Simulation summary

Q: What does r²SCAN ΔSCF on r²SCAN+rVV10 geometries give for a surface Al atom (bonded to 4 O, and to Cl of the adsorbate; 1.0 Å below the adsorbate-free surface's top heavy atom) beside reacted TiCl4 (split into Cl3Ti (on Al and O) and Cl (on Al)) on clean amorphous Al2O3 surface (surface coverage 0.90 nm⁻²) (remark: its lab check passed, but had no case like this; one small patch, and a learned potential made the glass; its calibration, in a metal, may not carry over; other products may be lower)?
A: The Al 2p3/2 XPS peak position on a binding-energy scale zeroed at the adsorbate-free surface's vacuum level and calibrated with one measured line is 80.40 eV.

Q: What does RPBE ΔSCF on r²SCAN+rVV10 geometries give for a surface Al atom (bonded to 6 Ni and 4 Al, and to O of the adsorbate; 0.1 Å above the adsorbate-free surface's top heavy atom; one of 2 alike) beside intact adsorbed HCOOH on bare NiAl(110) (coverage 1.08 per nm²) (remark: its lab check passed, but had no case like this; its calibration, in a metal, may not carry over)?
A: The EB(Al 2p3/2) (EF = 0, calibrated to one experimental line) is 72.71 eV.